Calculated properties

r2SCAN+rVV10 run on KPd2Bi2 (C2/m) finished: σ_abs/V for a small spherical nanoparticle in water at λ = 400–700 nm = 24 μm²/μm³, σ_abs/V for a small spherical nanoparticle in water at λ = 700–1350 nm = 7.8 μm²/μm³
r²SCAN run on Ti2Pt9Ge (P4/mmm, no. 123) finished: σ_abs/V for a small spherical nanoparticle in water at λ = 400–700 nm = 6.7 μm²/μm³, σ_abs/V for a small spherical nanoparticle in water at λ = 700–1350 nm = 2.8 μm²/μm³
r²SCAN run on Ta3MoMn2 (P4/mmm) finished: σ_abs/V for a small spherical nanoparticle in water at λ = 400–700 nm = 8.5 μm²/μm³, σ_abs/V for a small spherical nanoparticle in water at λ = 700–1350 nm = 3.8 μm²/μm³
r²SCAN run on SrCu4Sb2 (R-3m, no. 166) finished: σ_abs/V for a small spherical nanoparticle in water at λ = 400–700 nm = 13 μm²/μm³, σ_abs/V for a small spherical nanoparticle in water at λ = 700–1350 nm = 5.6 μm²/μm³
r²SCAN run on LaCo2Zn5 (Immm) finished: σ_abs/V for a small spherical nanoparticle in water at λ = 400–700 nm = 17 μm²/μm³, σ_abs/V for a small spherical nanoparticle in water at λ = 700–1350 nm = 3.7 μm²/μm³
r²SCAN run on RuIr (Pmma, no. 51) finished: σ_abs/V for a small spherical nanoparticle in water at λ = 400–700 nm = 6.1 μm²/μm³, σ_abs/V for a small spherical nanoparticle in water at λ = 700–1350 nm = 3.2 μm²/μm³
r²SCAN run on Sc4Zn (I4/mmm, no. 139) finished: σ_abs/V for a small spherical nanoparticle in water at λ = 400–700 nm = 21 μm²/μm³, σ_abs/V for a small spherical nanoparticle in water at λ = 700–1350 nm = 8.2 μm²/μm³
r²SCAN run on La12Ni6Si (Im-3, no. 204) finished: σ_abs/V for a small spherical nanoparticle in water at λ = 400–700 nm = 18 μm²/μm³, σ_abs/V for a small spherical nanoparticle in water at λ = 700–1350 nm = 4.8 μm²/μm³
r²SCAN run on Y2Ga4Al3 (Cmce, no. 64) finished: σ_abs/V for a small spherical nanoparticle in water at λ = 400–700 nm = 10 μm²/μm³, σ_abs/V for a small spherical nanoparticle in water at λ = 700–1350 nm = 3.3 μm²/μm³
r2SCAN+rVV10 run on BaPtBi (Imma, no. 74) finished: σ_abs/V for a small spherical nanoparticle in water at λ = 400–700 nm = 18 μm²/μm³, σ_abs/V for a small spherical nanoparticle in water at λ = 700–1350 nm = 5.6 μm²/μm³
r²SCAN run on Ca4Ag2AuIn (R-3m, no. 166) finished: σ_abs/V for a small spherical nanoparticle in water at λ = 400–700 nm = 38 μm²/μm³, σ_abs/V for a small spherical nanoparticle in water at λ = 700–1350 nm = 3.8 μm²/μm³
r²SCAN run on BaIrZnAl2 (P4/mmm, no. 123) finished: σ_abs/V for a small spherical nanoparticle in water at λ = 400–700 nm = 9.5 μm²/μm³, σ_abs/V for a small spherical nanoparticle in water at λ = 700–1350 nm = 3.8 μm²/μm³
r²SCAN run on Y2AgIn (Fm-3m, no. 225) finished: σ_abs/V for a small spherical nanoparticle in water at λ = 400–700 nm = 18 μm²/μm³, σ_abs/V for a small spherical nanoparticle in water at λ = 700–1350 nm = 6.2 μm²/μm³
r²SCAN run on CaAu2Zn2Ga2 (R-3m, no. 166) finished: σ_abs/V for a small spherical nanoparticle in water at λ = 400–700 nm = 22 μm²/μm³, σ_abs/V for a small spherical nanoparticle in water at λ = 700–1350 nm = 4.1 μm²/μm³
r²SCAN run on Rh5IrIn6 (P2/m, no. 10) finished: σ_abs/V for a small spherical nanoparticle in water at λ = 400–700 nm = 19 μm²/μm³, σ_abs/V for a small spherical nanoparticle in water at λ = 700–1350 nm = 6.9 μm²/μm³
r²SCAN run on LaRu2Sn2B (P4/mmm, no. 123) finished: σ_abs/V for a small spherical nanoparticle in water at λ = 400–700 nm = 12 μm²/μm³, σ_abs/V for a small spherical nanoparticle in water at λ = 700–1350 nm = 7.1 μm²/μm³